* ordered Sr0.25Ca0.75SnO3 (Pm), In(Sn) defect (site 2 of 2), sublattice concentration 1/8: DFT (r2SCAN) substitution energy E_sub 2.58 eV